DFT results

orthorhombic La<sub>4</sub>GaN<sub>2</sub> in Cmcm; r2SCAN; magnitude of C<sub>Q</sub>(N): 0.171 MHz; maximum nitrogen nuclear quadrupole resonance (NQR) frequency: 0.161 MHz
monoclinic CaIrZnAl in C2/m; r2SCAN; magnitude of C<sub>Q</sub>(Ir): 94.0 MHz; maximum iridium nuclear quadrupole resonance (NQR) frequency: 47.0 MHz
tetragonal LaAu<sub>4</sub>Cd<sub>2</sub> in I4/mmm; r2SCAN; magnitude of C<sub>Q</sub>(Au): 135 MHz; maximum gold nuclear quadrupole resonance (NQR) frequency: 67.4 MHz; V<sub>zz</sub>(Cd): -0.20 ×10²¹ V/m²
orthorhombic Cr<sub>2</sub>MnAuN in Pmm2; r2SCAN; magnitude of C<sub>Q</sub>(Au): 70.6 MHz; maximum gold nuclear quadrupole resonance (NQR) frequency: 40.6 MHz
tetragonal BaAu<sub>2</sub>Sn<sub>2</sub> in I4/mmm; r2SCAN; magnitude of C<sub>Q</sub>(Au): 103 MHz; maximum gold nuclear quadrupole resonance (NQR) frequency: 51.7 MHz
monoclinic ZnAu<sub>2</sub>F<sub>8</sub> in P2<sub>1</sub>/c; r2SCAN; magnitude of C<sub>Q</sub>(Au): 345 MHz; maximum gold nuclear quadrupole resonance (NQR) frequency: 173 MHz
tetragonal BaAuInSn<sub>2</sub> in I4mm; r2SCAN; magnitude of C<sub>Q</sub>(Au): 82.1 MHz; maximum gold nuclear quadrupole resonance (NQR) frequency: 41.0 MHz
NiRh3Ir in P-1; r2SCAN; magnitude of C<sub>Q</sub>(Ir): 53.3 MHz; maximum iridium nuclear quadrupole resonance (NQR) frequency: 29.2 MHz
Cu2AuInS4 in I-42m; r2SCAN; magnitude of C<sub>Q</sub>(Au): 33.6 MHz; maximum gold nuclear quadrupole resonance (NQR) frequency: 16.8 MHz
monoclinic La<sub>4</sub>RuIr in C2/c; r2SCAN; magnitude of C<sub>Q</sub>(Ir): 158 MHz; maximum iridium nuclear quadrupole resonance (NQR) frequency: 89.2 MHz
rhombohedral Rb<sub>3</sub>Au<sub>3</sub>As<sub>2</sub> in R-3m; r²SCAN+rVV10; magnitude of C<sub>Q</sub>(As): 2.12 MHz; maximum arsenic nuclear quadrupole resonance (NQR) frequency: 1.06 MHz
tetragonal CaIrPdSn<sub>2</sub> in P4/nmm; r2SCAN; magnitude of C<sub>Q</sub>(Ir): 37.2 MHz; maximum iridium nuclear quadrupole resonance (NQR) frequency: 18.6 MHz
Ca2IrPt3Al4 in P-4m2; r2SCAN; magnitude of C<sub>Q</sub>(Ir): 358 MHz; maximum iridium nuclear quadrupole resonance (NQR) frequency: 179 MHz
tetragonal MgIrIn<sub>4</sub> in I4/mcm; r2SCAN; magnitude of C<sub>Q</sub>(Ir): 170 MHz; maximum iridium nuclear quadrupole resonance (NQR) frequency: 85.2 MHz
orthorhombic CsAuThTe<sub>3</sub> in Cmcm; r²SCAN+rVV10; magnitude of C<sub>Q</sub>(Au): 50.3 MHz; maximum gold nuclear quadrupole resonance (NQR) frequency: 25.2 MHz
hexagonal Sc<sub>3</sub>IrZn<sub>3</sub>Ge<sub>2</sub> in P-62m; r2SCAN; magnitude of C<sub>Q</sub>(Ir): 74.2 MHz; maximum iridium nuclear quadrupole resonance (NQR) frequency: 37.1 MHz
rhombohedral SrAuAl<sub>4</sub>Ge<sub>2</sub> in R-3m; r2SCAN; magnitude of C<sub>Q</sub>(Au): 105 MHz; maximum gold nuclear quadrupole resonance (NQR) frequency: 52.3 MHz
BaAu2GaAl in I-4m2; r2SCAN; magnitude of C<sub>Q</sub>(Au): 88.1 MHz; maximum gold nuclear quadrupole resonance (NQR) frequency: 44.1 MHz
tetragonal La<sub>2</sub>NiIr<sub>4</sub>Ge<sub>3</sub> in P-4m2; r2SCAN; magnitude of C<sub>Q</sub>(Ni): 0.279 MHz; maximum nickel nuclear quadrupole resonance (NQR) frequency: 0.139 MHz
monoclinic RbHgCl<sub>3</sub> in C2/m; r²SCAN+rVV10; magnitude of C<sub>Q</sub>(Hg): 242 MHz; maximum mercury nuclear quadrupole resonance (NQR) frequency: 139 MHz
orthorhombic CsCeAuSe<sub>3</sub> in Cmcm; r²SCAN+rVV10; magnitude of C<sub>Q</sub>(Au): 123 MHz; maximum gold nuclear quadrupole resonance (NQR) frequency: 61.7 MHz
Cu2AuSn4 in R-3m; r2SCAN; magnitude of C<sub>Q</sub>(Au): 149 MHz; maximum gold nuclear quadrupole resonance (NQR) frequency: 74.4 MHz
orthorhombic LaAuZn in Pnma; r2SCAN; magnitude of C<sub>Q</sub>(Au): 420 MHz; maximum gold nuclear quadrupole resonance (NQR) frequency: 210 MHz
tetragonal CaRuPtGe<sub>2</sub> in I-4m2; r2SCAN; magnitude of C<sub>Q</sub>(Ru): 29.0 MHz; maximum ruthenium nuclear quadrupole resonance (NQR) frequency: 8.69 MHz; V<sub>zz</sub>(Pt): 10.6 ×10²¹ V/m²; EFG asymmetry parameter η at the Pt site: 0.00